ωB97M-V//ωB97X-D3(BJ) predicts that the gas-phase dissociation Si(NMe2)3(OEt)⁺ → Si(NMe2)2(OEt) + NMe2⁺ (remark: not checked against measurements; a ground state's spin is unsure; the ion is taken intact, though it has a lower isomer) has an E<sub>diss</sub> at 0 K of 5.95 eV.

r2SCAN gives the N-terminated rock-salt TaN(111) / hcp Ru(0001) junction (listed from the bottom up, matched at 3:4 surface cells, strained by up to 0.2%, each crystal's close-packed rows turned from the last one's by 30°) (remark: an idealized interface) an interlayer spacing (between the lower TaN and the upper Ru) of 1.98 Å, a min. interfacial d(N-Ru) (bottom TaN to top Ru) of 2.12 angstrom and a min. interfacial d(Ta-Ru) (bottom TaN to top Ru) of 2.76 angstrom.

rev-vdW-DF2//r²SCAN+rVV10 gives the reaction SiH2I2 → SiH2I* + I* on amorphous Si<sub>3</sub>N<sub>4</sub> surface with 4.3 NH<sub>2</sub> nm⁻² and 4.3 NH nm⁻² (A = 1.16 nm² per cell) (remark: not checked against measurements; its edge-sharing tetrahedra may be unusually reactive; one patch of a glass that a learned potential made; the slab has a lower form) a final-state energy with products adsorbed, relative to reactants at infinite separation of -0.90 eV.

r²SCAN on r²SCAN+rVV10 geometries gives a C atom (in CH3Zn; bonded to 3 H and Zn) of reacted ZnMe2 (split into CH3Zn (on Rh) and CH3 (on Rh)) on bare Rh(111) slab (areal coverage of 1.01 per square nanometer) (remark: other products may be lower; a charge-transfer final state, so the main line may lie higher) an atoms-in-molecules (AIM) charge on C with the core vacancy present and its charge counted of -1.17 e and a gain in QTAIM electron population of the adsorbate due to the core hole (exaggerates the charge transfer) of 0.63.

RPBE//rev-vdW-DF2 predicts that the surface reaction NbI<sub>5</sub>(ads) + SiH<sub>3</sub>(ads) → NbI<sub>4</sub>(ads) + SiH<sub>3</sub>I(ads) on Si-terminated NbSi<sub>2</sub>(10-12) (remark: only an estimate, as no saddle converged) has an activation barrier with respect to the separately adsorbed reactants of 1.16 eV.

PBE0-D3(BJ) gives gaseous B2H6 a dipole moment μ of 0.00 D, an E(HOMO) of -9.21 eV, a theoretical HOMO-LUMO energy gap of 8.25 eV, a zero-point energy (ZPE) of 165.1 kJ/mol, a S⦵(298 K) of 232 J/(mol K) and a harmonic ν̃ of the most intense IR band of 1726 cm^-1.

HSE06 predicts that a Cr dopant on an Al site in GaAl<sub>7</sub>N<sub>8</sub> [Cm] (atomically ordered alloy, substitution at the 4b Wyckoff site, 4 neighbouring N atoms, average site–N distance 1.89 Å) has a shortest Cr–N separation, defect charge -1 of 2.03 angstrom, a displacement of Cr from the lattice site in charge state -1 of 0.05 angstrom, a shortest Cr–N separation, defect charge -2 of 2.11 angstrom and a displacement of Cr from the lattice site in charge state -2 of 0.12 angstrom.

LDA gives a 4-layer stack of BN in Ab Ca Ab Ba stacking (stacking listed bottom to top, anions in uppercase) (remark: not checked against measurements) a difference in mean electrostatic potential at the atomic sites (layer 2 minus layer 1, counted from the bottom) of -126.4 mV, a difference in mean electrostatic potential at the atomic sites (layer 3 minus layer 2, counted from the bottom) of 140.1 mV and a difference in mean electrostatic potential at the atomic sites (layer 4 minus layer 3, counted from the bottom) of -12.7 mV.

transition-state theory on r²SCAN+rVV10 gives the reaction Hf(NMe2)4 → C8H23HfN4* + H* (by C-H scission; Hf(NMe2)4 = tetrakis(dimethylamido)hafnium) at a full inhibitor layer of pyridine (bound by pyridine → pyridine*; 2.5 per nm²) on Ru(0001) (clean surface) (1.57 nm² supercell, gas pressure 10 Pa) (remark: not checked against measurements; an unconfirmed saddle; assumes that the H is carried off; the inhibitors move aside, over an unknown barrier; with estimated vibrations) a log10(r<sub>net</sub> / s⁻¹) per site at 150 °C, competing reactions neglected of -6.6, a log10(r<sub>net</sub> / s⁻¹) per site at 250 °C, competing reactions neglected of -6.6 and a log10(r<sub>net</sub> / s⁻¹) per site at 350 °C, competing reactions neglected of -6.6.

ωB97M-V//PBE0-D3(BJ) gives the gas-phase reaction TeMe(OSiMe3) → TeMe + OSiMe3 (remark: not checked against measurements; spin-orbit coupling is treated only roughly) a bond strength as the dissociation enthalpy at T = 298 K of 267.1 kJ/mol, a reaction Gibbs energy, Δ<sub>r</sub>G, at T = 298 K and p = 1 bar of 218 kJ/mol, a reaction Gibbs energy, Δ<sub>r</sub>G, at T = 500 K and p = 1 bar of 182 kJ/mol and a reaction Gibbs energy, Δ<sub>r</sub>G, at T = 700 K and p = 1 bar of 147 kJ/mol.

a mean-field microkinetic model on r²SCAN+rVV10//rev-vdW-DF2 (worse than guessing on published processes) gives TiSi<sub>2</sub> thermal ALD with sequential TiBr<sub>4</sub> and Si<sub>3</sub>H<sub>8</sub> pulses on Si-terminated C54-type TiSi<sub>2</sub>(111) (doses: 10 Pa for 2 s then 100 Pa for 10 s, with 5 s purges) (remark: this model missed its lab check; saturation is unsure, as dense layers rebuild the surface; no growth of TiSi2; that may be false, as this functional puts deposition too far uphill) a net growth per cycle of silicon at a deposition temperature of 100 °C of 0.00 atoms/nm², a net growth per cycle of titanium at a deposition temperature of 100 °C of 0.00 atoms/nm², a net growth per cycle of silicon at a deposition temperature of 300 °C of 0.018 atoms/nm² and a net growth per cycle of titanium at a deposition temperature of 300 °C of 0.0088 atoms/nm².

transition-state theory on rev-vdW-DF2//r²SCAN+rVV10 predicts that tricarbonyl(trimethylenemethane)ruthenium adsorbed on a full inhibitor layer of ethanethiol (bound by EtSH → C2H5S* + ½ H2; 5.0 per nm²), less one molecule per cell, on clean TiN (100) facet (A = 1.78 nm² per cell) (remark: not checked against measurements; with estimated vibrations) has an E<sub>a</sub>(molecular desorption, 250 °C) in the Arrhenius rate law of 0.86 eV, a 150 °C rate constant for desorption as the intact molecule, as log10(k/s⁻¹) of 9.1, a 250 °C rate constant for desorption as the intact molecule, as log10(k/s⁻¹) of 11.1 and a 350 °C rate constant for desorption as the intact molecule, as log10(k/s⁻¹) of 12.4.

HSE06 ΔSCF on r²SCAN+rVV10 geometries gives a surface Zn atom (bonded to 4 O; 1.3 Å below the adsorbate-free surface's top heavy atom; one of 2 alike) beside reacted EtOH (split into C2H5O (on Zn) and H (on O)) on hydroxylated wurtzite ZnO(0001) (5.6 bridging OH/nm²) (areal coverage of 0.92 per square nanometer) (remark: the slab has an unscreened polarization field; the slab's own field lowers the top's lines by roughly 0.2 eV against the substrate's; its calibration, in a metal, may not carry over; other products may be lower) a Zn 2p3/2 BE (vs. E<sub>vac</sub> of the adsorbate-free surface, one-point calibration to experiment) of 1024.77 eV.

r²SCAN+rVV10 gives an orthorhombic (Pca2_1) Hf<sub>0.5</sub>Zr<sub>0.5</sub>O<sub>2</sub>(111) ferroelectric capacitor with Ru(0001) electrodes at zero bias (6 cation planes thick, ordered alloy, hcp Ru strained to fit the film, abrupt single-domain model, polarization counted from cubic fluorite, with La in place of all the outermost cations and 1/2 O removed for each outermost cation at its top interface, polarized away from the top interface) (remark: not checked against measurements) a bulk-normalized out-of-plane polarization at the film's midplane of 89 %.

rev-vdW-DF2//r²SCAN+rVV10 predicts that the etch step (*O)2SiF2 + CF3(g) → (*O)SiF2(CF3) + *O• (CF3• breaking the Si-O back bond, from the Si side) on a-SiO<sub>2</sub> with 4.1 F atoms/nm² (starting coordination of one Si at the site: 2 F at 1.56, 1.58 Å + 2 O at 1.60, 1.61 Å, scissile bond 1.61 Å, A<sub>cell</sub> = 1.45 nm²) (remark: not checked against measurements; one patch of a glass that a learned potential made; one site of one small amorphous model; the surface is metastable, as it has a lower form) has an energy change on adsorption of the intact reactant (negative if bound) of -0.12 eV, a product energy relative to the separated reactants of 2.43 eV and a reaction energy ΔE at the best site identified (product minus isolated reactants) of 2.22 eV.

r2SCAN gives wurtzite GaN co-doped with Zn (12.5% of cation sites) and Sn (12.5% of cation sites) (zero pressure, one Ga<sub>36</sub>Zn<sub>6</sub>Sn<sub>6</sub>N<sub>48</sub> SQS, single-domain state) (remark: the same calculation in r2SCAN+rVV10 missed its lab check) a piezoelectric tensor component d<sub>33</sub> of 3.4 pm/V, a piezoelectric tensor component d<sub>31</sub> of -1.7 pm/V, a piezoelectric tensor component d<sub>15</sub> of -3.6 pm/V and an effective thin-film piezoelectric constant d33,f, clamped in plane, along c of 2.46 pm/V.

r2SCAN gives the hcp Ru(0001) / ~4 Å melt-quenched TiO / hcp Ru(0001) junction (3 small samples averaged, order bottom to top, close-packed directions aligned) (remark: this method missed its lab check; a learned potential made the glass) a rigid work of separation at the weakest rigid cut of 3.48 J/m² and a relaxed W<sub>sep</sub>, weakest rigid-cut plane of 1.32 J/m².

RPBE//r²SCAN+rVV10 predicts that the removal of one surface atom as AlF(g) on initially clean Al(100) after adsorption of 3.1 F atoms per nm² (surface area of 1.27 nm² per cell) (remark: not checked against measurements; a rebuilt layer, which a real surface needn't reach; an upper bound) has a removal energy at the easiest site found, with any ligands taken from the surface of 1.73 eV.

PBEsol ΔSCF on r²SCAN+rVV10 geometries gives a Cl atom (no bond to the surface; accepting 3 H bonds from N) of reacted HCl (split into Cl (with no bond to the surface) and H (on N)) on AlN(0001) with three NH<sub>2</sub> and one NH<sub>3</sub> per four outermost Al atoms, one on each (areal coverage of 1.00 per square nanometer) (remark: not checked against measurements; the slab has an unscreened polarization field; other products may be lower) a Cl 2p3/2 BE shift (reference: Cl attached to H in HCl vapor) of -6.47 eV.

r²SCAN-D4//ωB97X-D3(BJ) gives the gas-phase dissociative electron attachment e⁻ + TiCl(OMe) → TiCl + OCH3⁻ (remark: not checked against measurements) a 0 K thermochemical limit for the reaction of 3.29 eV.

harmonic transition-state theory on RPBE//rev-vdW-DF2 gives CH<sub>3</sub>OH_ads → CH<sub>3</sub>O_ads + H_ads on silicon-terminated TaSi<sub>2</sub>(10-12) (remark: the surface itself rearranges) a base-10 logarithm of the forward reaction rate constant in s⁻¹ at 200 °C of 7.7, a base-10 logarithm of the forward reaction rate constant in s⁻¹ at 300 °C of 8.7, a base-10 logarithm of the forward reaction rate constant in s⁻¹ at 400 °C of 9.4, a log10 of the site-normalized backward rate constant in s⁻¹ at unit coverages, 300 °C of 0.2 and a log10 of the reactive sticking coefficient at 300 °C of -7.9.

DD-r²SCAN gives an Au dopant on a Ga site in InGaZnO<sub>4</sub> [P2/m] (ordered cation distribution, stable (not metastable) configuration for each charge state) (remark: not checked against measurements) a donor level (0/1+) above E<sub>v</sub> of 1.22 eV, a pressure coefficient of the energy separation from the VBM up to the (+1/0) level of -9 meV/GPa and a d(E<sub>C</sub> − E<sub>T</sub>)/dp, +1/0 level of 32 meV/GPa.

HSE06 (partly with r²SCAN force constants) + T-matrix and Boltzmann transport gives Au on In's site in zinc-blende InP [F-43m] (neutral, 2 unpaired electrons, 1e20 defects/cm³) (remark: the same calculation in r2SCAN missed its lab check; leaves out scattering by the defect's spin or reorientation; from a small supercell, whose images affect the defect strongly) a phonon thermal conductivity at 200 K of 14.3 W/m-K, a phonon thermal conductivity at 400 K of 10.3 W/m-K and a phonon thermal conductivity at 600 K of 8.11 W/m-K.

LDA on r²SCAN+rVV10 geometries predicts that a freestanding HfO<sub>2</sub> membrane with (010) faces and 2 cation layers, derived from the polar oIII polymorph (Pca2_1) (polar axis [001], H<sub>2</sub>O-covered surfaces (2 H<sub>2</sub>O/26 Å² each)) (remark: not checked against measurements) has a total energy referenced to the bulk monoclinic (P21/c) crystal and isolated H<sub>2</sub>O molecules at T = 0 K of -316.3 meV per cation and a polymorph energy of the bulk from which the slab was cut, measured from the monoclinic (P21/c) bulk of 48.6 meV per cation.

B3LYP-D4/C-PCM with no outer waters predicts that [Fe(HCO<sub>3</sub>)(OH)(H<sub>2</sub>O)<sub>4</sub>]⁺(aq) (octahedral, sextet, ligand bound by 1 O, protonated at O; ligand, in any protonation state: carbonate) has a bond length between Fe and the ligand O atom of 1.981 angstrom, a d(Fe–OH) of 1.839 angstrom, a shortest Fe–O<sub>w</sub> bond distance of 2.123 angstrom and a d<sub>max</sub>(Fe–OH2) of 2.146 angstrom.

r2SCAN predicts that an ordered substitutional alloy with As occupying 1/16 of the Si sites in Si [Fd-3m] (charge-neutral Si<sub>15</sub>As cell with F-43m symmetry, under [111] uniaxial tensile stress, remaining stresses zero) has a shortest interatomic distance d(Si–As) at the highest stress for pairs that were neighbours before straining of 2.42 angstrom, a max. Si-As interatomic distance at max. stress (zero-strain neighbor list) of 3.05 angstrom, a shortest interatomic distance d(Si–Si) at the highest stress for pairs that were neighbours before straining of 2.33 angstrom and a d<sub>max</sub>(Si–Si) at peak stress over the neighbour pairs of the undeformed lattice of 2.79 angstrom.

RPBE on r²SCAN geometries gives Co diffusing by the vacancy mechanism in V<sub>2</sub>N [P-31m] (substituting for V, as a complex with a vacant V site) (remark: not checked against measurements) an impurity–vacancy binding energy (positive if attractive) of 0.46 eV.

transition-state theory on HSE06-D3(BJ)//r²SCAN+rVV10 predicts that the reaction H* + H* → H2(g) (recombinative desorption) at two neighbouring top atoms (Ga-H and Ga-H) on H-covered GaN(0001), with one In atom in the nearest like top site that isn't bonded to the site (H on 3 of every 4 surface atoms, 1.05 nm² slab cell) (remark: r2SCAN+rVV10 missed its lab check on barriers) has a log10 k (k in s⁻¹) at 700 °C of 0.7, a log10 k (k in s⁻¹) at 900 °C of 3.1 and a log10 k (k in s⁻¹) at 1100 °C of 4.8.

r²SCAN + transition-state theory with r²SCAN vibrations predicts that Al<sub>3</sub>Ni [Pnma] (no deviation from stoichiometry) (remark: this method missed its lab check on diffusion in compounds; leaves out a mechanism that could be faster; a lower path may exist) has a diffusion activation energy Q in the a direction at 300 °C for net transport of entire formula units (not tracer diffusion) of 2.56 eV, a log10 D<sub>a</sub> of whole formula units (D<sub>a</sub> in cm²/s, net transport along a, not tracer) at 100 °C of -34.5, a log10 D<sub>a</sub> of whole formula units (D<sub>a</sub> in cm²/s, net transport along a, not tracer) at 300 °C of -22.4, a log10 D<sub>a</sub> of whole formula units (D<sub>a</sub> in cm²/s, net transport along a, not tracer) at 400 °C of -19.1, a pre-exponential factor of the net-transport (non-tracer) diffusion coefficient of whole formula units along the a axis of 1 cm²/s and a ΔV* for diffusion of whole formula units ∥ a (net transport, not tracer) of 0.27 atomic volumes.

TASK predicts that a Si dangling bond (backed by three Si, a centre of the Pb family) near the interface of SiO<sub>2</sub>/Si(110) (Si side of interface 2, d = 0.9 Å) (remark: one site in one model; one charge is only metastable; the same calculation in HSE06 failed its lab check) has an E(+1/0) − E<sub>V</sub>, with E<sub>V</sub> of Si of -0.10 eV.

LDA gives rutile TiO2 with 1 Al for Ti and 1 P for Ti in 8 formula units (lowest arrangement found, stress-free, space group P1, the ideal rutile cell's axes a ≤ b, single domain at 0 K and fixed strain) (remark: the same calculation in r2SCAN+rVV10 missed its lab check; the cell is polar, so this may be a frozen ferroelectric's response; undoped rutile TiO2 comes out much too soft) a directionally averaged static relative permittivity ε<sub>r</sub> of 41.7, an ε<sub>s</sub> along a of 33.9, a static dielectric constant along b of 40.9 and a static dielectric tensor component ε<sub>cc</sub> of 50.5.

optB88-vdW on rev-vdW-DF2 geometries predicts that an ordered monolayer of the amine C18H39N (R-NH2 → RNH2*, R = octadecyl) on unfunctionalized Cu<sub>2</sub>O(111) (remark: this kind of calculation missed its lab check; a non-stoichiometric surface may be more stable; at one density or more, not every molecule is bonded to the surface; at one density or more, includes a rearrangement of the surface) has a surface coverage giving the lowest energy per molecule, out of 3.23 and 4.84 of 3.23 molecules/nm².